First-principles data

An O atom (bonded to 1 In and 3 Zn at 1.95 to 2.27 Å) in a-In–Ga–Zn–O with cation ratio In:Ga:Zn = 1:1:4 (undefected host, quenched structure no. 1) was studied in DFT (r2SCAN) (remark: such values missed their lab check; a learned potential made the glass), where its quadrupole coupling C_Q of ¹⁷O equals -1.93 MHz and its field-gradient asymmetry η equals 0.49.
Within HSE06 on r²SCAN geometries, an O atom (bonded to 3 In and 1 Ga; 2.82 Å from the defect) at an O vacancy holding two H (charge 0; as two H on metals; the missing O was bonded to 3 In and 1 Zn; nearest metals Zn at 2.1 Å, In at 2.2 Å, In at 2.3 Å, In at 2.5 Å and Zn at 3.1 Å) in amorphous In-Ga-Zn oxide (In:Ga:Zn = 4:2:3) (remark: such values missed their lab check; a learned potential made the glass) is found to have a quadrupole coupling C_Q of ¹⁷O of -1.70 MHz.
loss of a C atom from CH₂C* to the Ru(10-11) surface, leaving CH₂* + C* was studied in optB88-vdW//rev-vdW-DF2 (remark: not checked against measurements), where its reaction energy (each species adsorbed separately) equals -0.31 eV.
Within r²SCAN+rVV10, a surface O atom (bonded to 3 Mo, and to Si of the adsorbate; 0.3 Å above the adsorbate-free surface's top heavy atom) beside reacted SiH3(NMe2) (split into C2H8NSi (on Mo and O) and H (on Mo)) on Mo(110), with half a layer of O in threefold hollows (2×1) (coverage 0.89 per nm²) (remark: other products may be lower) is found to have a shortest bond length O-Mo of 2.10 Å, a longest bond length O-Mo of 2.37 Å and a bond length O-Si (to the adsorbate) of 1.65 Å.
Within BEEF-vdW + harmonic transition-state theory on rescaled rev-vdW-DF2 geometries and vibrations, inward B diffusion at Ta(110) (1.6 B atoms/nm², from the lowest-energy site within 2.15 Å below the surface to the lowest-energy site at a depth of 2.15–4.3 Å) (remark: not checked against measurements) is found to have a log10 of the rate constant in s⁻¹ (200 °C) of -3.2, a log10 of the rate constant in s⁻¹ (300 °C) of -0.4 and a log10 of the rate constant in s⁻¹ (400 °C) of 1.6.
A surface O atom (bonded to Si, and to Zr of the adsorbate; 0.5 Å below the adsorbate-free surface's top heavy atom; one of 3 alike) beside the adsorbed product of the step O-H* + (O)2ZrCl2* → (O)3ZrCl* + HCl (earlier: ZrCl4 binds at O-H and loses Cl as HCl, then the grafted group loses Cl as HCl to another O-H) on amorphous SiO2 with 4.1 OH per nm² (coverage 0.69 per nm²) was studied in r²SCAN on r²SCAN+rVV10 geometries (remark: one small patch, and a learned potential made the glass; the surface is metastable, as it has a lower form; the product may have lower forms), where its Bader charge of O (ground state) equals -1.46 e and its Bader charge of O (with the core hole, counting its charge) equals -0.83 e.
Within rev-vdW-DF2, the reaction 2 Ru(dmbd)(CO)3(g) + 3/2 Si2H6(g) → Ru2Si3(s) + 6 C2H2(g) + 6 CO(g) + 17/2 H2(g) (dmbd: 2,3-dimethylbutadiene) (remark: this method missed its lab check, putting depositions too far uphill) is found to have an electronic reaction energy of 17.36 eV, a reaction free energy with each gas at 1 bar (200 °C) of 4.41 eV, a reaction free energy with each gas at 1 bar (300 °C) of 2.10 eV and a reaction free energy with each gas at 1 bar (400 °C) of -0.21 eV.
Within scalar-relativistic PBE0, an isolated pair of neutral Zn and Pb atoms (lowest electronic state found, relative to the separate atoms) (remark: not checked against measurements) is found to have an interaction energy (0.35 Å apart) of 8563.1 eV, an interaction energy (0.4 Å apart) of 5888.5 eV, an interaction energy (0.45 Å apart) of 4169.1 eV, an interaction energy (0.5 Å apart) of 2989.1 eV, an interaction energy (0.6 Å apart) of 1575.7 eV and an interaction energy (0.7 Å apart) of 886.4 eV.
a vacancy of S in free-standing monolayer MoSSe (Janus 2H) was studied in hybrid DFT (HSE06) (remark: may be a broken-symmetry spin state; such sites, shapes and spins missed their lab check), where its net spin moment (charge -1) equals 1 μB.
wurtzite AlN co-doped with Zn (25% of cation sites) and Ti (25% of cation sites) (zero pressure, one Al₂₄Zn₁₂Ti₁₂N₄₈ SQS) was studied in hybrid DFT (HSE06) (remark: the same calculation in r2SCAN+rVV10 missed its lab check), where its optical permittivity perpendicular to c equals 5.36 and its optical permittivity along c equals 5.58.
Ca:HfO₂ in the antipolar Pbca phase, 9.38 cation% Ca, with compensating V_O on 4.69% of O sites (zero pressure, one Hf₂₉Ca₃O₆₁ SQS) was studied in r²SCAN+rVV10, where its effective coordination number of Ca equals 6.4, its mean bond length of Ca equals 2.334 Å, its effective coordination number of Hf equals 6.5, its mean bond length of Hf equals 2.122 Å, its effective coordination number of O equals 3.4 and its mean bond length of O equals 2.133 Å.
Within r²SCAN + Boltzmann transport with a constant mean free path, CuLi₂Sn₂ in I4₁/amd, No. 141 (DFT-r2SCAN optimised crystal structure) (remark: not checked against measurements) is found to have a transverse orbital magnetoresistance Δρ/ρ (averaged over three axes, with field times mean free path at 100 T nm) of 2.5 %, a transverse orbital magnetoresistance Δρ/ρ (averaged over three axes, with field times mean free path at 1000 T nm) of 50 %, a longitudinal orbital magnetoresistance Δρ/ρ (averaged over three axes, with field times mean free path at 100 T nm) of 1.0 % and a longitudinal orbital magnetoresistance Δρ/ρ (averaged over three axes, with field times mean free path at 1000 T nm) of 19 %.